Simulation summary

Formula  System  Functional  Remark  Cl 2p3/2 core-level binding energy (CLBE, Fermi-level reference, aligned to one measured peak) [eV]
bare Al(111)  Cl atom (bonded to Al of the surface) of the adsorbed product of the step MoCl5 → MoCl4* + Cl*, coverage 0.91 per nm²  RPBE ΔSCF on r2SCAN+rVV10 geometries  its lab check passed, but had no case like this; the product may have lower forms  198.03